DFT results

compound & system & functional & remark & minimum segregation energy over all sites, relative to the most stable bulk Cu site (negative if bound) [eV] \\
\hline
C at the Σ11 (332)[1-10] symmetric tilt grain boundary in fcc Cu & 0.83 at/nm² of solute & RPBE & the same calculation in r2SCAN missed its lab check & -0.64 \\